compound & space group & method & remark & magnetic moment per atom [μ_B/atom] \\
\hline
Tl8Sm7InSe16 & R-3m & r2SCAN+rVV10 & 4f moments left out & 0.00 \\
LaAuO$_{2}$ & No. 166 & r2SCAN+rVV10 & - & 0.00 \\
CdRh$_{2}$S$_{4}$ & No. 227 & r2SCAN+rVV10 & - & 0.00 \\
BaLaRh$_{4}$ & No. 216 & DFT-PBE & - & 0.00 \\
Hf$_{5}$Hg$_{3}$C$_{4}$ & No. 164 & r2SCAN+rVV10 & - & 0.00 \\
Gd$_{3}$O$_{4}$Br & No. 166 & BEEF-vdW & the magnetic order is undecided & 0.88 \\
RhAuZn$_{2}$ & No. 225 & DFT (r2SCAN) & - & 0.00 \\
cesium neodymium titanium oxide CsNdTi2O6 & P4/mmm & DFT (r2SCAN) & 4f moments left out & 0.00 \\
Rb$_{4}$SiO$_{4}$ & No. 137 & DFT (r2SCAN) & - & 0.00 \\
Eu$_{3}$O$_{4}$Cl & No. 119 & DFT (r2SCAN) & the magnetic order is undecided & 2.25 \\
TaSi$_{2}$ & No. 139 & DFT (r2SCAN) & - & 0.00 \\
VCr$_{2}$C$_{2}$ & No. 63 & DFT (r2SCAN) & - & 0.00 \\
Ba$_{2}$Pt$_{2}$SiI$_{2}$ & No. 139 & r2SCAN+rVV10 & - & 0.00 \\
scheelite-type CsTcO$_{4}$ & - & DFT-PBEsol & - & 0.00 \\
Hf4CP & R3m & DFT (r2SCAN) & - & 0.00 \\
TlCuSiTe$_{4}$ & No. 82 & r2SCAN+rVV10 & - & 0.00 \\
Mn$_{2}$B & No. 140 & DFT-PBE & - & 0.00 \\
AgCuAl$_{2}$Te$_{4}$ & No. 121 & HSE06+D3 & - & 0.00 \\
K$_{3}$AlS$_{3}$ & No. 12 & DFT (r2SCAN) & - & 0.00 \\
CaYSi$_{4}$N$_{7}$ & No. 173 & DFT (r2SCAN) & - & 0.00 \\
Eu$_{2}$BiO$_{2}$ & No. 139 & DFT (r2SCAN) & the magnetic order is undecided & 2.51 \\
Sr$_{2}$AlH$_{4}$I$_{3}$ & No. 4 & DFT (r2SCAN) & - & 0.00 \\
Ni$_{3}$Sb$_{3}$Te & No. 156 & DFT (r2SCAN) & - & 0.00 \\
InGaTe$_{5}$ & No. 82 & r2SCAN+rVV10 & - & 0.00 \\